First-principles data

harmonic transition-state theory on optB88-vdW//rev-vdW-DF2 predicts that the reaction SiH2I2* → SiH2I* + I* on Si-terminated NbSi2(10-12) precovered with 3.9 N(CH3)2 per nm² (1.53 nm² cell) (remark: the same calculation in rev-vdW-DF2 missed its lab check on clean surfaces' barriers; the layer rearranges into a higher form than its reference, and a lower one may exist; only an estimate, as no saddle converged) has a lg(k_rev/s⁻¹) at 300 °C, site-normalised, unit coverages of -1.9.
DFT-LDA gives polar orthorhombic (Pca21) ZrO2 with Sn on 6.25% of the cation sites ((111) film with ε_xx = ε_yy = +2% in the film plane, one Zr30Sn2O64 SQS supercell, all polar units switched together via the tetragonal phase) (remark: the same calculation in r2SCAN+rVV10 missed its lab check; real films switch at far lower fields) an intrinsic switching field from the maximum slope of the energy path, forward of 7.4 MV/cm and a homogeneous-switching coercive field from the path's steepest slope, backward of 7.6 MV/cm.
r2SCAN meta-GGA predicts that interstitial F at the core of the 30° Shockley partial dislocation with C core atoms in silicon carbide (F-43m) (Burgers vector 1/6⟨112⟩, line along ⟨110⟩, glide plane (111), core structure: glide set, with its core atoms paired along the line, one defect per 12.3 Å of line) (remark: this method missed its lab check in Si) has a defect–dislocation binding energy at E_F = E_V + 0.49 eV, positive for attraction of 3.68 eV and a defect–dislocation binding energy at E_F = E_V + 1.72 eV, positive for attraction of 4.05 eV.
DD-r²SCAN predicts that a Si–Ti defect pair (Si_Hf–Ti_Hf) in monoclinic hafnium oxide (P21/c) (ground-state structure at each charge state q) (remark: not checked against measurements) has a V_rel (q = 0) of -3.4 Å^3, a slope of the defect formation energy versus biaxial strain in the (001) plane (tensile positive) for charge state 0 of 198 meV/% and a strain derivative of the defect formation energy under uniaxial tension along [100], charge state 0 of -9 meV/%.
DFT-LDA gives polar o-Hf0.5Zr0.5O2 with 3.12% of the cations replaced by Zn and 1.56% of the O sites left vacant as compensation (polar-phase (001) in-plane lattice, ε_∥ = 0%, this phase in its lowest-energy epitaxial orientation, single quasirandom Zr16Hf15ZnO63 supercell) (remark: not checked against measurements) a computed VBM–CBM gap (counting any defect levels) of 3.5 eV.
harmonic transition-state theory on RPBE//rev-vdW-DF2 predicts that the reaction SiH2Cl2* → SiH2Cl* + Cl* on Co/Si-terminated CoSi(100) precovered with 0.6 iPr-dad per nm² (1.56 nm² cell, iPr-dad: 1,4-diisopropyl-1,4-diazabutadiene) (remark: the barrier may be far too high, as the path may not begin at the reactant's lowest pose) has a lg(k_rev/s⁻¹) at 300 °C, site-normalised, unit coverages of 7.2 and a log10 of the probability of reaction per impinging gas molecule at 300 °C, provided the layer does not block it of -2.9.
r²SCAN ΔSCF predicts that a Ga–O defect pair (Ga_Si–O_i) in zinc-blende SiGe (an ordered alloy, charge -1, atom: Ge with 1 O at 1.82 Å, 2 Si at 2.36 to 2.37 Å and 1 Ga at 2.39 Å, 1.8 Å from the defect) (remark: such values missed their lab check; one k-point can split like atoms by about 0.3 eV) has an initial-state contribution to the Ge 2p core-level shift relative to the perfect crystal of -0.49 eV and a final-state term of the Ge 2p CLS (referenced to the defect-free bulk) of 0.21 eV.
LC-ωPBE-D3(BJ)/SMD//B3LYP-D4 gives hydrolytic cleavage of the hafnium–oxygen bond of the HfO2 model compound HfF3-OHf(OH)3 by H2O in an aqueous medium (model with 3 extra explicit waters, bond hydrolysis in pure water) (remark: this method missed its lab check; the change with temperature is unreliable; the metal has fewer neighbors than in many solids, so may react far more easily than its film; the metal may hold too few waters; ωB97M-V's barriers on metals are below measured ones; forms with a further bridge, which can be much lower, were left out) a log10 of the per-bond transition state theory rate in s⁻¹ at 80 °C in pure H2O of 3.1 and a log10 of the per-bond transition state theory rate in s⁻¹ at 160 °C in pure H2O of 5.0.
r²SCAN+rVV10 predicts that a single Rh atom adsorbed at an A-type, square-microfaceted step of Zn(0001) (remark: this method missed its lab check on metal adatoms; the adatom is metastable, as it's lower once it enters or rearranges the surface; the adatom is partly embedded, or the surface buckles under it) has an adsorption energy of the adatom attached to the step from the lower terrace, free-atom reference (negative = bound) of -5.246 eV.
PBEsol ΔSCF on r²SCAN+rVV10 geometries predicts that an O atom (in a molecule with no bond to the surface; bonded to C and Si; one of 3 alike) of intact adsorbed SiPh(OMe)3 on α-cristobalite SiO2(101) with 2.4 OSiMe3 and 2.4 OH per nm² (coverage 0.61 per nm²) (remark: its lab check passed, but had no case like this; one of several forms of this termination) has an O 1s core ionization energy (relative to the vacuum level of the surface with no adsorbate, calibrated using one experimental peak) of 537.49 eV and a XPS chemical shift of O 1s from the substrate component of 0.27 eV.
r2SCAN meta-GGA predicts that Ag migration by the interstitial mechanism in Hf (P63/mmc) has an Ag magnetic moment at the saddle point of 0 Bohr magnetons, a relaxation volume at the saddle point of 26.1 Å^3 and a shortest Ag–Hf separation in the transition-state geometry of 2.51 Å.
harmonic transition-state theory on optB88-vdW//rev-vdW-DF2 gives the reaction CH2C(C)CH2* → CH2CC* + CH2* on Al-terminated Ni2Al3(10-11) (remark: the same calculation in rev-vdW-DF2 missed its lab check on barriers) a log₁₀ of the forward rate constant k_f (s⁻¹) at 200 °C of -1.4, a log₁₀ of the forward rate constant k_f (s⁻¹) at 300 °C of 1.3, a log₁₀ of the forward rate constant k_f (s⁻¹) at 400 °C of 3.2 and a lg(k_rev/s⁻¹) at 300 °C, site-normalised, unit coverages of 2.2.
r²SCAN with semicore states gives an O atom (bonded to 2 In and 1 Ga at 1.84 to 2.25 Å) in amorphous phase of In-Ga-Zn-O with 2:1:2 cation stoichiometry (sample 5, generated by quenching, no defect introduced) (remark: such values missed their lab check; a learned potential made the glass) a nuclear quadrupole coupling constant C_Q of ¹⁷O of 4.58 MHz.
rev-vdW-DF2 on r²SCAN+rVV10 geometries gives an In adatom on a free-standing 1H-MoS2 monolayer with a single top-side S vacancy, biaxially stretched by 6% (remark: not checked against measurements; assumes that the spin changes freely) an E_a for penetration of the sheet from above, from the landing site of 3.37 eV and a penetration barrier from below, relative to the landing site of 3.10 eV.
RPBE//rev-vdW-DF2 predicts that CuCl adsorbed on Al-terminated θ-CuAl2(001) precovered with 6.2 C2H5 per nm² (1.46 nm² cell) (remark: the same calculation in rev-vdW-DF2 missed its lab check on clean surfaces; the surface itself rearranges; the layer has a lower arrangement that the search missed) has a binding energy to the surface (negative if bound) of -1.45 eV.
r2SCAN meta-GGA gives a Hf–P defect pair (Hf_Ge–P_Ge) in α-quartz germanium dioxide (charge +1, C1 symmetry, local vibrational mode: the 9th highest of 9, in a phonon gap) (remark: its lab check passed, but had no case like this) a harmonic wavenumber of 369 cm-1.
rev-vdW-DF2 with spin-orbit coupling predicts that a bilayer of PtSSe (S-Pt-Se from the bottom) in AbC BaC stacking (atomic planes listed from the bottom, A/B/C for anions and a/b/c for cations) (remark: not checked against measurements) has a valence-band maximum (VBM) energy referenced to the upper vacuum level, at a fraction 0.24 of the path from Γ to K of -5.054 eV, a VBM weight on layer 1 from the bottom of 51 %, a VBM weight on layer 2 from the bottom of 49 %, a conduction band minimum (CBM) relative to the top-side vacuum level, at 0.50 of the way from Γ to M of -4.414 eV, a CBM weight on layer 1 from the bottom of 28 % and a CBM weight on layer 2 from the bottom of 72 %.
LC-ωPBE-D3(BJ)/SMD//B3LYP-D4 gives the cleavage of the Ga–N bond by HCl in water for the GaF2(H2O)-NHGa(OH)2(H2O) cluster model of GaN (1 M pre-complexed etchant, +3 explicit H2O, new metal-ligand bond forms first) (remark: this method missed its lab check; the change with temperature is unreliable; the metal has fewer neighbors than in many solids, so may react far more easily than its film; the metal may hold too few waters; ωB97M-V's barriers on metals are below measured ones; forms with a further bridge, which can be much lower, were left out) a log10 of the Eyring rate constant per bond (s⁻¹) at 80 °C and 1 M preassociated etchant of 2.6.
r2SCAN meta-GGA gives a Zn atom (neighbours O at 1.95, 2.09, 2.14 and 2.46 Å; H at 1.67 Å; nearest metal Zn at 2.88 Å; 1.67 Å from the defect) at an O vacancy holding one H (charge +1; as H on metal; the missing O was bonded to 1 Ga and 2 Zn; nearest metals Zn at 1.7 Å, Zn at 2.0 Å, Ga at 2.9 Å, Ga at 3.0 Å and Ga at 3.4 Å) in amorphous gallium zinc oxide with an atomic Ga:Zn ratio of 1:1 (remark: such values missed their lab check; a learned potential made the glass) a ⁶⁷Zn C_Q of 15.6 MHz and an asymmetry parameter of the nuclear quadrupole interaction of 0.81.
rev-vdW-DF2 predicts that the reaction Rh(EtCp)(cod)* → Rh(cyclo[CH2CH2CHCHCH2CHCHCH])(EtCp)* + H* on Rh(111) precovered with 1.3 (EtCp) per nm² (1.57 nm² cell, cod: 1,5-cyclooctadiene) has a breaking C-H bond distance at the TS of 1.55 Å, a magnitude of the TS imaginary frequency with the slab atoms held fixed of 875 cm-1, a net atomic Bader charges summed over the adsorbate in the transition state of 0.02 e and a zero-point energy contribution to the forward activation barrier of -0.13 eV.
HSE06 ΔSCF predicts that a Si atom (bonded to 3 Si at 2.36 to 2.49 Å; 2.1 Å from the defect's centre; 8.6 Å into the Si from the interface) at a Si vacancy (charge 0; 7.6 Å into the Si from the interface) in a stack of SiO2 on Si(001) under 1.5% in-plane biaxial tension (remark: atoms' shifts narrowly missed their lab check; one small model of the interface; the frozen core made Si's shifts 12% too large in test molecules) has a Si 2p binding energy shift with respect to the average in the interior of defect-free silicon of 0.06 eV.
r²SCAN ΔSCF predicts that an O atom (neighbours Zn at 2.00 Å (which has 4 O), In at 2.05 Å (5 O), In at 2.13 Å (6 O), Zn at 2.18 Å (5 O)) in amorphous phase of In-Ga-Zn-O with 2:1:3 cation stoichiometry (sample 6, generated by quenching, no defect introduced) (remark: not checked against measurements; a learned potential made the glass) has an O 1s XPS binding energy shift vs. the mean over O atoms in the defect-free film of -0.29 eV.
r2SCAN meta-GGA predicts that tantalum interstitial in amorphous Ta39Al14N47 (relaxed from the largest voids, site-averaged) (remark: not checked against measurements; a learned potential made the glass) has a solution energy referenced to bulk Ta of 1.35 eV.
r²SCAN+rVV10 predicts that a free-standing (0001) film of 6 cation layers cut from wurtzite (P63mc) ZnO (2×2 cell, with 2 × (NH2⁻ added on the positive face and H⁺ added on the negative face) per 36 Å² cell) (remark: not checked against measurements; the bare film is only metastable) has a ΔE_rxn per pair of charges added to the faces (clean-slab reference, NH3 consumed, exothermic if negative) of -2.769 eV.